Simulation summary

According to PBEsol, Zr₃C (#194) has a density ρ of 6.53 g/cm3 and a N(EF) of 0.46 per eV per atom.
According to r2SCAN, CsNb3SnSb4 (P6/mmm) has a density ρ of 6.10 g/cm3, an E_hull (compound itself excluded from the hull) of 2 meV/atom, a cohesive energy of the solid of 4.10 eV atom⁻¹ and a N(EF) of 0.25 per eV per atom.
At the r2SCAN level, Ba3Ir(CN)3 (P63/m) shows a density ρ of 5.26 g/cm3, an E_hull (compound itself excluded from the hull) of -129 meV/atom and a cohesive energy of the solid of 5.83 eV atom⁻¹.
According to r2SCAN, Zn₂Pt₃O₈ (#186) has a density ρ of 9.53 g/cm3, an E_hull (compound itself excluded from the hull) of 26 meV/atom and a cohesive energy of the solid of 4.21 eV atom⁻¹.
At the r2SCAN level, SrMg₂Pt (#63) shows a density ρ of 5.52 g/cm3, an E_hull (compound itself excluded from the hull) of -20 meV/atom, a cohesive energy of the solid of 3.37 eV atom⁻¹ and a N(EF) of 0.54 per eV per atom.
According to r2SCAN+rVV10, Nb₂SeSI₂ (#44) has a density ρ of 5.88 g/cm3 and a cohesive energy of the solid of 4.68 eV atom⁻¹.
At the r2SCAN level, Ca2SiC2 (Ibam) shows a density ρ of 2.97 g/cm3, an E_hull (compound itself excluded from the hull) of 287 meV/atom and a cohesive energy of the solid of 4.91 eV atom⁻¹.
At the r2SCAN level, Li₁₀Sc₃TeBr₁₇ (#140) shows a density ρ of 3.63 g/cm3 and a cohesive energy of the solid of 3.44 eV atom⁻¹.
According to r2SCAN, ThC₄ (#12) has a density ρ of 7.63 g/cm3, an E_hull (compound itself excluded from the hull) of 495 meV/atom, a cohesive energy of the solid of 7.02 eV atom⁻¹ and a N(EF) of 0.28 per eV per atom.
At the r2SCAN level, TaBeB (Pmmm) shows a density ρ of 11.22 g/cm3, an E_hull (compound itself excluded from the hull) of 56 meV/atom, a cohesive energy of the solid of 6.65 eV atom⁻¹ and a N(EF) of 0.08 per eV per atom.
According to r2SCAN, BaFe2Al9 (P6/mmm) has a density ρ of 3.76 g/cm3, an E_hull (compound itself excluded from the hull) of -14 meV/atom, a cohesive energy of the solid of 3.91 eV atom⁻¹ and a N(EF) of 0.46 per eV per atom. Experimentally, it has a density of 3.64 g/cm³ (single crystal, measured density).
At the r2SCAN level, Nd2Ti2O5Se2 (I4/mmm) shows a density ρ of 5.67 g/cm3 and an E_hull (compound itself excluded from the hull) of 10 meV/atom.